Computed values

chlorine adatom on platinum (100)
functional: r2SCAN+rVV10
adatom–Pt bond length (shortest) at the most stable site: 2.34 Å
adsorption height at the most stable site, measured from the clean surface's topmost atom: 1.90 Å
Bader partial charge at the energetically preferred site: -0.31 e
adatom local spin magnetic moment, magnitude, by Hirshfeld analysis at the energetically most favourable site: 0.00 μB